Computed values

1. cubic boron nitride, C replacing B paired with Mg replacing B (C_B–Mg_B), charge +1, spin 1/2, about Cs symmetry, nucleus: B with 4 N at 1.52 to 1.57 Å, 1.52 Å from the atom with the most spin: DD-PBE0 on HSE06 geometries isotropic ¹¹B hyperfine coupling a -17.4 MHz, axial ¹¹B hyperfine coupling b (A∥ = a + 2b) 1.42 MHz, quadrupole coupling eQVzz/h of ¹¹B 0.39 MHz, net spin on the atom (in its Voronoi cell) -0.005 electrons
2. α-alumina, Ga replacing Al paired with Y replacing Al (Ga_Al–Y_Al), charge -1, spin 1/2, about C1 symmetry, nucleus: Ga with 4 O at 1.88 to 2.23 Å, part of the defect and with the most spin: HSE06 hybrid DFT (remark: this charge is never the stable one; the isotropic part lacks core polarization) isotropic ⁶⁹Ga hyperfine coupling a 7188 MHz, axial ⁶⁹Ga hyperfine coupling b (A∥ = a + 2b) 38.5 MHz
3. amorphous Ga-Zn-O with Ga:Zn = 5:1, Ga atom (bonded to 4 O; 2.93 Å from the defect) at an O vacancy holding two H (charge +2; as one H on metal and a hydroxyl; the missing O was bonded to 3 Ga; nearest metals Ga at 1.9 Å, Ga at 2.0 Å, Ga at 2.1 Å, Zn at 3.0 Å and Ga at 3.1 Å): LAK on r2SCAN geometries (remark: such values missed their lab check; a learned potential made the glass) quadrupole coupling C_Q of ⁷¹Ga 23.0 MHz
4. H-terminated Si(100)-(2×1) (one H per dimer atom), gain peak (mostly the symmetric C-H stretch of CH3 bonded to O; the higher in wavenumber of 2 such) in the infrared difference spectrum (after less before, reacting groups only, field normal to the surface, 20 cm-1 line width) of the step Si-H* + SiPh(OMe)3 → Si-SiPh(OMe)2* + MeOH, cell area 1.2 nm²: r2SCAN+rVV10 (remark: not checked against measurements; the product may have lower forms) infrared intensity gained (per cell, as that of one line of the same height) 18 km/mol
5. bare Rh(111), F atom (in F5W; bonded to W; F-W 1.85 Å; one of 2 alike) of the adsorbed product of the step WF6 → WF5* + F*, coverage 1.01 per nm²: r2SCAN+rVV10 (remark: the product may have lower forms) height above the adsorbate-free surface's top heavy atom 3.0 Å
6. vacuum-separated HfO2 (101) slab containing 8 cation planes and constructed from the non-centrosymmetric orthorhombic structure (space group Pca2_1), c as the polar axis, uptake of 3 HCl per surface in a 36 Å² cell: PBEsol on r2SCAN+rVV10 geometries (remark: not checked against measurements; it may have no barrier to the lower form; sensitive to the arrangement of H; only metastable) vacuum level at the polarization's positive face minus that at its negative face -0.53 eV
7. Pt(111) (clean surface), ordered monolayer of the phosphonic acid C4H11O3P (R-PO(OH)2 → RPO3* + H2, R = butyl), 3.75 molecules/nm², 1 per cell: rev-vdW-DF2 number of gauche bonds in the tails 0 per cell, mean number of bonds to the surface 3 per molecule, mean bond length from the molecule's O to the surface's Pt 2.08 Å
8. zinc blende SiGe, H interstitial paired with the O interstitial (H_i–O_i), ordered alloy, total magnetic moment 1 μB for q = 0 and 0 μB for q = -1: DD-r2SCAN + one-dimensional multiphonon theory with HSE06 coupling (remark: one charge is never the lowest (negative U); from an extrapolated curve; near or past the s-wave limit, so it only shows fast capture; such values missed their lab check badly, and real capture can be far faster) direct multiphonon capture cross-section at 300 K (hole capture at charge -1) 2.5e-13 cm²
9. SiOCN glass (H atomic fraction 11%, model stoichiometry Si40O40N18C10H14), reaction Si-N + H2S → Si-SH + H-N of one molecule with one Si-N bond, at one 1.75 Å bond picked for a low product, with the attacked Si bonded to 2 O and 2 N, and the leaving N to 3 Si at angles of 125° and 126° to the bond, at the transition state: r2SCAN+rVV10 (remark: the glass is a bond-switching model) imaginary wavenumber with the rest of the glass held still 55 cm-1, distance from the attacked Si to the leaving N 1.93 Å, distance from the attacked Si to the molecule's S 2.70 Å, distance from the molecule's S to the transferred H 2.07 Å, distance from the leaving N to the transferred H 1.09 Å
10. clean InP(110), band of the rock of CH3 bonded to Si (the highest in wavenumber of 4 such; one mode per cell) at the reacting site after the step SiMe3(NMe2) → SiMe3* + NMe2*, cell area 1.5 nm²: r2SCAN+rVV10 (remark: the product may have lower forms) harmonic wavenumber 884 cm-1, harmonic wavenumber with D in place of H 734 cm-1
11. interstitial H in amorphous In-Ge oxide (In:Ge = 5:1), 155-atom sample no. 2: HISS (remark: a learned potential made the glass; the activation energy is too high, to judge by measurements on In-Ga-Zn oxides; corrected for the glass's own relaxation) long-range migration barrier from the deepest site (charge +1) 1.54 eV
12. Ga dangling bond (backed by three As) with Si in place of the Ga near the interface of Al2O3 on In0.5Ga0.5As(110), 1.1 Å beneath interface 1 in In0.5Ga0.5As, upper (110) In0.5Ga0.5As–Al2O3 interface: HISS (remark: one site in one model; the same calculation in HSE06 missed its lab check) transition level above valence band of In0.5Ga0.5As (+2/+1) 0.02 eV, transition level above valence band of In0.5Ga0.5As (+1/0) 0.46 eV
13. vacuum-separated HfO2 (111) slab containing 6 cation planes and constructed from the non-centrosymmetric orthorhombic structure (space group Pca2_1), polar axis c, with 1 × (OH⁻ added on the positive face and H⁺ added on the negative face), doped with 1 La for Hf and 1 interstitial H per 45 Å² cell, dopants in the outermost cation layer at the polarization's positive face: PBEsol on r2SCAN+rVV10 geometries (remark: not checked against measurements; includes a lasting rearrangement of the host; sensitive to the arrangement of H) change on doping in the vacuum-level step (polarization's positive face minus polarization's negative face) -0.73 eV
14. surface reaction Al(C2H5)2I* → Al(C2H5)I* + C2H5* on θ-phase CuAl2(101) (Al/Cu termination): harmonic transition-state theory on optB88-vdW//rev-vdW-DF2 (remark: the same calculation in rev-vdW-DF2 missed its lab check on barriers; the barrier may be far too high, as the path may not begin at the reactant's lowest pose; no saddle was found on the path) log10 of the backward rate constant in s⁻¹ (300 °C, per site at unit coverages) 9.5, log10 of the reaction probability per collision from the gas (300 °C) 0.0
15. layered hexagonal polymorph of Al0.67Sc0.33N (kept unbuckled) containing 2.08% silicon in its cation sublattice and 2.08% carbon in its anion sublattice, zero stress, one Al31Sc16SiCN47 special quasirandom structure (SQS): r2SCAN+rVV10 (remark: not checked against measurements) energy relative to the wurtzite phase 91.0 meV per formula unit
16. α-cristobalite SiO2(101) with 4.9 single silanols per nm², band of the Si-O stretch of OH bonded to Si (mixed with the motion of the slab's own bonds; bend of OH bonded to Si; 5 modes per cell) at the reacting site before the step Ta-O-H* + HfCl4 → Ta-O-HfCl3* + HCl (earlier: TaCl5 binds at O-H and loses Cl as HCl, then H2O replaces the grafted group's Cl with OH, releasing HCl (four times)), 1.6 nm² cell: rev-vdW-DF2 mean length of the stretching bonds 1.639 Å